GaAlB6N8 (Pmm2) (at 1 GPa) was studied in DFT-HSE06, where its calculated smallest direct gap equals 3.675 eV.

Within evGW0@r2SCAN, C17H10FN3O2 (P-1, #2) (at a pressure of 4.5 GPa) is found to have a calculated smallest direct gap of 3.949 eV.

Within HSE06+D3, niobium(V) fluoride (P4/n, #85) (at a pressure of 1.5 GPa) is found to have a calculated smallest direct gap of 7.165 eV.

Within PBEsol0, CsCuSe (Cmcm, #63) is found to have a calculated smallest direct gap of 3.313 eV.

As4S8Sn (F-43m, #216) (at a pressure of 4.5 GPa) was studied in TASK, where its calculated smallest direct gap equals 1.970 eV.

Ba2LaTaO6 (R-3) (-0.5% biaxial strain in the (11-20) plane) was studied in DFT-r2SCAN (remark: doubtful: the cells may differ in a second way, such as a distortion that only some of them made, so their differences needn't come from the stated change), where its calculated smallest direct gap equals 4.236 eV.

Within DFT-HSE06, B2In2N3P (Imm2, #44) (lattice fixed to that of In2B2N3As) is found to have a calculated smallest direct gap of 0.923 eV.

Within rev-vdW-DF2, dry ice (carbon dioxide) (at a pressure of 1 GPa) is found to have a calculated smallest direct gap of 6.722 eV.